DFT results

| formula | theory | remark | result |
|---|---|---|---|
| film of ZrGa2 on diamond(111) | r²SCAN | - | energy per unit interface area 3.03 J/m2 |
| crystalline W3HfN4 gate on a-ZrO2, with 2 interfacial O atoms per nm² | r2SCAN with HSE06 band edges | a learned potential made the glass; doubtful | Schottky barrier to the valence band 3.875 eV |